{"formula": "monoclinic In2 Pb1", "sg": "#12", "xc": "DFT (PBEsol)", "mass density [g cm⁻³]": 8.881, "mean nearest-neighbour (NN) spacing [Å]": 3.301, "cell length a [Å]": 10.59, "b lattice parameter [Å]": 4.673, "c [Å]": 6.888, "angle between the a and c axes of the conventional cell [°]": 106.6}
{"formula": "tetragonal Nb1 Pt4 V3", "sg": "#139", "xc": "r2SCAN meta-GGA", "mass density [g cm⁻³]": 14.61, "mean nearest-neighbour (NN) spacing [Å]": 2.713, "cell length a [Å]": 5.427, "c [Å]": 7.920, "Pt-site bond length averaged over the 12 nearest neighbours [Å]": 2.742}
{"formula": "rhombohedral Fe3 Mo3 Pt2", "sg": "#155", "xc": "DFT (PBEsol)", "mass density [g cm⁻³]": 12.98, "mean nearest-neighbour (NN) spacing [Å]": 2.466, "cell length a [Å]": 6.973, "c [Å]": 7.707, "Fe-site bond length averaged over the 14 nearest neighbours [Å]": 2.780}
{"formula": "orthorhombic ordered AgNa0.5Li0.5ZnSe2", "sg": "#21", "xc": "HSE06 hybrid DFT", "mass density [g cm⁻³]": 3.842, "mean nearest-neighbour (NN) spacing [Å]": 2.503, "cell length a [Å]": 6.327, "b lattice parameter [Å]": 14.94, "c [Å]": 6.330, "Ag-site bond length averaged over the 20 nearest neighbours [Å]": 4.402}
{"formula": "orthorhombic Mo1 Si8 Ta1 W2", "sg": "#65", "xc": "r2SCAN meta-GGA", "mass density [g cm⁻³]": 8.810, "mean nearest-neighbour (NN) spacing [Å]": 2.613, "cell length a [Å]": 6.448, "b lattice parameter [Å]": 15.79, "c [Å]": 3.218, "Ta-site bond length averaged over the 10 nearest neighbours [Å]": 2.649}
{"formula": "orthorhombic Al4 Ru3 Zn1", "sg": "#47", "xc": "r2SCAN meta-GGA", "mass density [g cm⁻³]": 7.349, "mean nearest-neighbour (NN) spacing [Å]": 2.529, "cell length a [Å]": 3.076, "b lattice parameter [Å]": 4.164, "c [Å]": 8.408, "Zn-site bond length averaged over the 14 nearest neighbours [Å]": 2.774}
{"formula": "hexagonal Sn1 Ti1", "sg": "#191", "xc": "r2SCAN meta-GGA", "mass density [g cm⁻³]": 6.105, "mean nearest-neighbour (NN) spacing [Å]": 2.878, "cell length a [Å]": 5.724, "c [Å]": 4.790, "Ti-site bond length averaged over the 10 nearest neighbours [Å]": 2.881}
{"formula": "rhombohedral Ag2 Au2 Cu1 Sn1", "sg": "#160", "xc": "DFT (PBEsol)", "mass density [g cm⁻³]": 11.07, "mean nearest-neighbour (NN) spacing [Å]": 2.665, "cell length a [Å]": 4.549, "c [Å]": 19.89, "mean first-shell distance at the Ag site [Å]": 2.880}